{"formula": "SiO₂", "sg": "P6₂22", "xc": "PBEsol", "a [Å]": 5.072, "c [Å]": 5.552, "ρ [g cm⁻³]": 2.420, "avg. NN distance r_NN [Å]": 1.613, "shortest center-to-vertex distance in the Si coordination polyhedron [Å]": 1.613, "distance from Si to its farthest first-shell neighbor [Å]": 1.613, "experiment": "a = 5.02, c = 5.48 Å (β-quartz), density = 2.533 g/cm³ (high quartz (hexagonal, called α in source), high-temperature form)"}
{"formula": "TiSiC₂", "sg": "P6₃mc", "case": "+3% uniaxial strain along [0001]", "xc": "PBE", "a [Å]": 3.173, "c [Å]": 11.04, "ρ [g cm⁻³]": 3.448, "avg. NN distance r_NN [Å]": 1.954, "shortest center-to-vertex distance in the Ti coordination polyhedron [Å]": 2.014, "distance from Ti to its farthest first-shell neighbor [Å]": 2.139}
{"formula": "SnSi₂Ge₃", "sg": "Imm2", "xc": "PBEsol", "a [Å]": 4.042, "b [Å]": 12.12, "c [Å]": 5.724, "ρ [g cm⁻³]": 4.653, "avg. NN distance r_NN [Å]": 2.429, "shortest center-to-vertex distance in the Sn coordination polyhedron [Å]": 2.594}
{"formula": "Ti₂TaVC₄", "sg": "C2/m", "xc": "PBEsol", "a [Å]": 10.09, "b [Å]": 3.044, "c [Å]": 5.257, "ρ [g cm⁻³]": 7.844, "avg. NN distance r_NN [Å]": 2.128, "lattice parameter β (conventional cell) [deg]": 99.87}